DFT results

Crystal & Case & Functional & Remark & Slope of the formation energy with tensile biaxial strain in the (001) plane (charge +1, Fermi level at the valence band top) [meV/%] & Slope of the formation energy with tensile strain under uniaxial stress along [100] (charge +1, Fermi level at the valence band top, minimum over orientations) [meV/%] & Slope of the formation energy with tensile strain under uniaxial stress along [100] (charge +1, Fermi level at the valence band top, maximum over orientations) [meV/%] \\
\hline
zircon (ZrSiO4) & Al(Si)–H(i), ground-state structure at each charge state q & hybrid DFT (HSE06) & the supercell may bias an open shell's anisotropy; not checked against measurements & -68 & -34 & -31 \\